Simulation summary

a-InGaZnO4 (cooling rate 270 K/ps), O atom (bonded to 1 In, 1 Ga and 1 Zn at 1.84 to 2.15 Å), quenched sample no. 8, free of defects
functional: HSE06 on r²SCAN geometries
remark: such values missed their lab check; a learned potential made the glass
C_Q (e²qQ/h) of ¹⁷O: 5.01 MHz